First-principles data

Compound  Space group  Method  Calculated band gap [eV]
monoclinic Pb<sub>2</sub>K<sub>2</sub>RbF<sub>7</sub>  C2/m, monoclinic  HSE  5.01